compound  symmetry  case  method  result
ZnY2Se4 spinel  -  -  r2SCAN+rVV10  E_above_hull 47 meV atom⁻¹; cohesive energy 4.78 eV/atom; density ρ 5.00 g cm⁻³
MnZnSrF6  P312, #149  300 K  r2SCAN+U  ω at 50% κ_ph accumulation 46 cm^-1; ω at 90% κ_ph accumulation 147 cm^-1